Computed values

transition-state theory on optB88-vdW//r2SCAN+rVV10 predicts that the reaction O-H* + Ru(C6H6)(chd) → O-Ru(chd)(C6H6·H)* (Ru(C6H6)(chd) = (benzene)(1,3-cyclohexadiene)ruthenium) on amorphous Ta2O5 with 4.7 OH per 100 Å² of surface (1.27 nm² periodic slab, gas held at 10 Pa) (remark: r2SCAN+rVV10 missed its lab check on sticking probabilities; a lower path may exist; one patch of a glass that a learned potential made; the product can fall back, so it assumes a further step that takes 1 s; the slab has a lower form; with estimated vibrations) has a log10 of the net turnover frequency in s⁻¹ at 150 °C, neglecting competing reactions of -7.6, a log10 of the net turnover frequency in s⁻¹ at 250 °C, neglecting competing reactions of -8.1, a log10 of the net turnover frequency in s⁻¹ at 350 °C, neglecting competing reactions of -9.2 and a log10 of the net turnover frequency in s⁻¹ at 450 °C, neglecting competing reactions of -9.9.
transition-state theory on r2SCAN+rVV10 gives the reaction Ru(tmm)(CO)3 → Ru(tmm)(CO)2* + CO (Ru(tmm)(CO)3 = tricarbonyl(trimethylenemethane)ruthenium) at a full inhibitor layer of (dimethylamino)trimethylsilane (bound by SiMe3(NMe2) + H* → SiC3H9* + C2H7N; 2.0 per nm²), less one molecule per cell, on β-Si3N4(0001) with 6.0 OH and 6.0 NH per nm² (1.50 nm² cell, gas at 10 Pa) (remark: not checked against measurements; an unconfirmed saddle; the slab has a lower form; with estimated vibrations) a log10 of the net turnover frequency in s⁻¹ at 150 °C, neglecting competing reactions of -12.8, a log10 of the net turnover frequency in s⁻¹ at 250 °C, neglecting competing reactions of -10.4 and a log10 of the net turnover frequency in s⁻¹ at 350 °C, neglecting competing reactions of -8.7.
transition-state theory on optB88-vdW//r2SCAN+rVV10 predicts that the reaction O-H* + Ru(EtCp)2 → O-Ru(EtCp)* + EtCpH (Ru(EtCp)2 = bis(ethylcyclopentadienyl)ruthenium) at a full inhibitor layer of ethanol (bound by EtOH + OH* → C2H5O* + H2O; 5.9 per nm²) on amorphous HfO2 with 6.7 OH per 100 Å² of surface (1.19 nm² periodic slab, gas held at 10 Pa) (remark: not checked against measurements; from a constrained structure, not a true saddle; one patch of a glass that a learned potential made; the final products' energy is unknown; with estimated vibrations) has a log10 of the net turnover frequency in s⁻¹ at 150 °C, neglecting competing reactions of -69.4, a log10 of the net turnover frequency in s⁻¹ at 250 °C, neglecting competing reactions of -56.5 and a log10 of the net turnover frequency in s⁻¹ at 350 °C, neglecting competing reactions of -47.7.
transition-state theory on optB88-vdW//r2SCAN+rVV10 predicts that the reaction O-[C3H9Si]* + Ir(acac)3 → O-Ir(acac)2* + [C3H9Si]acac (Ir(acac)3 = tris(acetylacetonato)iridium) at a full inhibitor layer of (dimethylamino)trimethylsilane (bound by SiMe3(NMe2) + H* → SiC3H9* + C2H7N; 2.8 per nm²) on amorphous SiO2 with 4.1 OH per 100 Å² of surface (1.45 nm² periodic slab, gas held at 10 Pa) (remark: not checked against measurements; crowded by its periodic images; from a constrained structure, not a true saddle; one patch of a glass that a learned potential made; the final products' energy is unknown; the slab has a lower form; with estimated vibrations) has a log10 of the net turnover frequency in s⁻¹ at 150 °C, neglecting competing reactions of -50.6, a log10 of the net turnover frequency in s⁻¹ at 250 °C, neglecting competing reactions of -41.8 and a log10 of the net turnover frequency in s⁻¹ at 350 °C, neglecting competing reactions of -35.8.